1. orthorhombic O10 Ta3 V1 [Amm2], +0.8% biaxial strain parallel to (001): DFT-r2SCAN maximum distance from Ta to its first-shell neighbors 2.026 Å, strain component in the direction normal to (001) -0.506 %
2. orthorhombic O6 Sc1 Sr2 Ta1 [Pmm2], +1% strain applied along the [100] axis: DFT-PBE (remark: doubtful) maximum distance from Ta to its first-shell neighbors 2.080 Å
3. Sc2TaNbO8 [P2], -1.2% uniaxial strain along [100]: DFT-PBEsol maximum distance from Ta to its first-shell neighbors 2.126 Å, average Poisson strain 0.503 %
4. monoclinic C5 Ta3 Ti2 [C2/m], -1.5% strain applied along the [010] axis: DFT-r2SCAN maximum distance from Ta to its first-shell neighbors 2.246 Å, average Poisson strain 0.242 %
5. Ta5NbN6 [Cm], +0.5% biaxial strain in the (010) plane: DFT-r2SCAN maximum distance from Ta to its first-shell neighbors 2.175 Å, strain component in the direction normal to (010) -0.230 %
6. orthorhombic C1 N2 Ta2 W1 [Amm2], +1.5% strain applied along the [010] axis: DFT-PBE maximum distance from Ta to its first-shell neighbors 2.196 Å, average Poisson strain -0.403 %
7. orthorhombic Si4 Ta1 Ti3 [Pmmm], +1.5% biaxial strain parallel to (001): DFT-r2SCAN maximum distance from Ta to its first-shell neighbors 2.898 Å, strain component in the direction normal to (001) -1.450 %
8. Pb2BiTaO6 [Amm2], +1.6% biaxial strain in the (001) plane: DFT-PBE maximum distance from Ta to its first-shell neighbors 1.944 Å, strain component in the direction normal to (001) -3.118 %
9. alumotantite (AlTaO4), +1% biaxial strain parallel to (010): DFT-PBEsol maximum distance from Ta to its first-shell neighbors 2.075 Å, strain component in the direction normal to (010) -0.785 %
10. monoclinic Mo2 Se8 Ta1 W1 [Cm], +2.25% strain applied along the [010] axis: PBE+D3(BJ) maximum distance from Ta to its first-shell neighbors 2.575 Å, average Poisson strain -0.414 %
11. orthorhombic O8 Ta3 W1 [Cmmm], +2% biaxial strain parallel to (001): DFT-PBE maximum distance from Ta to its first-shell neighbors 2.107 Å, strain component in the direction normal to (001) -1.506 %
12. GeTaCSn [Pmm2], at 5 GPa: DFT-PBE maximum distance from Ta to its first-shell neighbors 2.061 Å, (V − V_0)/V_0 -4.947 %